First-principles data

- Fe₄GaIr₂Si (P4̄m2, tetragonal): DFT (r2SCAN) computed SOC-corrected band gap 0.00 eV
- ordered Hf₀.₆Zr₀.₄ (Cmcm, orthorhombic): DFT (r2SCAN) computed SOC-corrected band gap 0.00 eV
- NiPtSb₄ (P2/m, monoclinic): DFT (r2SCAN) computed SOC-corrected band gap 0.00 eV
- AlHf₂Pt₉ (P4/mmm, tetragonal): DFT (r2SCAN) computed SOC-corrected band gap 0.00 eV
- MgAu5Sb (P4/mmm): hybrid DFT (HSE06) computed SOC-corrected band gap 0.00 eV
- Ga₉SnY₂ (P4/mmm, tetragonal): DFT (r2SCAN) computed SOC-corrected band gap 0.00 eV
- Cu₂Pd₈Te (C2/m, monoclinic): DFT (r2SCAN) computed SOC-corrected band gap 0.00 eV
- Co₂IrRh (I4̄m2, tetragonal): DFT (r2SCAN) computed SOC-corrected band gap 0.00 eV
- Ge₂Ir₃La (P6/mmm, hexagonal): DFT (r2SCAN) computed SOC-corrected band gap 0.00 eV
- AuGeSb (C2, monoclinic): hybrid DFT (HSE06) computed SOC-corrected band gap 0.07 eV
- AuMgZn (P6₃/mmc, hexagonal): DFT (r2SCAN) computed SOC-corrected band gap 0.00 eV
- As₃BiPd₄Sr₂ (P4̄m2, tetragonal): hybrid DFT (HSE06) computed SOC-corrected band gap 0.00 eV
- Pd₁₂Sn₃Ta (P4/mmm, tetragonal): DFT (r2SCAN) computed SOC-corrected band gap 0.00 eV
- AuPd₄ (Immm, orthorhombic): DFT (r2SCAN) computed SOC-corrected band gap 0.00 eV
- Pt2Ag4Au3 (C2/m): DFT (r2SCAN) computed SOC-corrected band gap 0.00 eV
- AlLaPt₄Zn₂ (R3̄m, rhombohedral): DFT (r2SCAN) computed SOC-corrected band gap 0.00 eV